Computed values

vacant O site near the boundary between non-crystalline SiO$_2$ and non-crystalline InGaZnO$_4$, interface 2, depth 4.3 Å into a-SiO$_2$, 2 silicon neighbors / hybrid DFT (HSE06) (remark: one site in one model; one charge is only metastable; includes a wider rearrangement of the stack; not converged with the cell's size; this method missed its lab check) / (+2/+1) charge transition level above the a-InGaZnO$_4$ VBM: 4.68 eV / separation between the amorphous InGaZnO$_4$ conduction-band edge and the +2/+1 trap level, E$_C$ − E$_t$: -2.06 eV / (+2/+1) charge transition level above the a-SiO$_2$ VBM: 5.55 eV / separation between the amorphous SiO$_2$ conduction-band edge and the +2/+1 trap level, E$_C$ − E$_t$: 1.92 eV / (+2/0) charge transition level above the a-InGaZnO$_4$ VBM: 2.94 eV / separation between the amorphous InGaZnO$_4$ conduction-band edge and the +2/0 trap level, E$_C$ − E$_t$: -0.32 eV